Computed values

According to PBE, InGaZnO4 (space group R3m, no. 160) (under biaxial strain of +1% in the (0001) plane) has an electron effective mass of 0.17 m_0. Experiment gives unstrained InGaZnO4 (amorphous) an electron mass of 0.34 m_e.